a-TiO2 with an OH site density of 4.1 sites/nm², MoO2Cl2 adsorbed on a full inhibitor layer of 3-hexyne (bound by hexyne + H* → C6H11*; 2.7 per nm²), less one molecule per cell,, surface cell area 1.46 nm² by optB88-vdW//r2SCAN+rVV10 (remark: not checked against measurements; includes a rearrangement of the surface; one patch of a glass that a learned potential made) => molecular ΔE_ads (negative for binding) -0.99 eV
homogeneous gas-phase protolytic reaction between NbI5 and HCOOH producing Nb(HCOO)I4 and HI by r2SCAN-D4//ωB97X-D3(BJ) (remark: the same calculation in ωB97M-V missed its lab check on activation energies) => singlet TS enthalpy relative to isolated reactants (T = 298 K) -3.7 kJ/mol